First-principles data

B2 Fe1 Ru1 (Imm2, orthorhombic); MACE-MPA-0 (machine-learned potential); formation energy from the elements -0.21 eV/atom
Ag1 Ga1 Pd2 Sr1 (I-4m2, tetragonal); PET-OMAD-S (machine-learned potential); formation energy from the elements -0.43 eV/atom
Al1 Co1 Ru1 Zr1 (F-43m, cubic); PET-OMat-S (machine-learned potential); formation energy from the elements -0.62 eV/atom
KCuSe (P-6m2); SevenNet-l3i5 (machine-learned potential); formation energy from the elements -0.70 eV/atom
Zr3Nb3N4 (R32); r²SCAN+SOC; formation energy from the elements -1.38 eV/atom
Cd3 S1 Te2 (Imm2, orthorhombic); PET-MAD-S 1.6 (machine-learned potential); formation energy from the elements -0.64 eV/atom
Fe1 Nb1 Ni1 Si2 (I-4m2, tetragonal); DFT (PBEsol); formation energy from the elements -0.56 eV/atom
Al2 As2 Ga3 Sb3 (R3m, rhombohedral); SCAN+rVV10; formation energy from the elements -0.27 eV/atom
Al2 As3 Ga2 P1 (Fmm2, orthorhombic); WC; formation energy from the elements -0.40 eV/atom
Mg2 Pd1 Sc2 (I4/mmm, tetragonal); HSE06 hybrid DFT; formation energy from the elements -0.45 eV/atom
HfZr3S3Se5 (P3m1); MACE-MPA-0+D3(BJ) (machine-learned potential); formation energy from the elements -1.47 eV/atom
Al4 Ga1 Ir5 (P4/mmm, tetragonal); HSE06 hybrid DFT (remark: doubtful: it includes the strain energy of another functional's geometry); formation energy from the elements -1.04 eV/atom
MoHgInF6 (P312); HSE06 hybrid DFT; formation energy from the elements -2.07 eV/atom
Ga1 Ni1 Pt2 (P4/mmm, tetragonal); HSE06 hybrid DFT (remark: doubtful: the run may have ended in a false, metastable or unconverged electronic or spin state); formation energy from the elements -0.64 eV/atom
Cd2 Se1 Te1 (Pmn21, orthorhombic); DFT-LDA (remark: doubtful: it includes the strain energy of another functional's geometry); formation energy from the elements -0.42 eV/atom
Cd2 Rb2 Sn1 Te4 (C2/m, monoclinic); r2SCAN meta-GGA; formation energy from the elements -0.77 eV/atom